Formula; System; Functional; Remark; Result
α-cristobalite SiO2(101) with 4.9 NH2 per nm²; reaction N-H* + AlCl3 → N-AlCl2* + HCl (first ligand exchange), 1.63 nm² cell; r2SCAN+rVV10; "this method missed its lab check on barriers; a higher saddle may lie on the way; the surface is metastable, as it has a lower form"; "activation barrier relative to the adsorbed state 1.11 eV; energy of the transition state above the separated reactants -1.23 eV; backward barrier from the adsorbed products 0.19 eV; E_a,overall incl. desorption (largest energy increase from any state to a later one) 1.43 eV"
Si(111), with one H on each top Si atom; etch step (*Si)GeH2(OH) + HF(g) → *SiH + GeH2F(OH)(g) (HF breaking the last Ge-Si back bond), 1.15 nm² cell; RPBE//r2SCAN+rVV10; r2SCAN+rVV10 missed its lab check on barriers; "activation barrier relative to the adsorbed state 1.94 eV; ΔE_TS (relative to the separated reactants) 1.65 eV; backward barrier from the adsorbed product state 1.97 eV"